First-principles data

In the lab, OZn (wurtzite, P63mc) shows a hole mass of 0.59 m_e (single value). We ran RPBE on OZn in F-43m and found that its directional harmonic mean hole mass ⟨1/m_h*⟩⁻¹ is 0.358 m_e.